Calculated properties

- Fe5Rh in C2/m: PBEsol lowest optical phonon frequency at Γ (imaginary shown as negative) 156.9 cm⁻¹
- LaTiBiO6 in P312, on the lattice of LaZrBiO6: r²SCAN (remark: without LO-TO splitting) highest phonon wavenumber at q = 0 (without LO–TO splitting) 598 cm⁻¹